[DD-PBE0 on HSE06 geometries] 4H-SiC [P63mc], Mg on Si's site next to S on C's site, 4H polytype, charge +1, spin 1/2, on the quasi-cubic site of C and the quasi-cubic site of Si, about C1 symmetry, nucleus: Si with 4 C at 1.85 to 1.89 Å, 1.85 Å from the atom with the most spin (remark: the isotropic part lacks core polarization): isotropic part of the ²⁹Si hyperfine tensor = 26.2 MHz, b(²⁹Si) (A∥ = a + 2b) = -1.44 MHz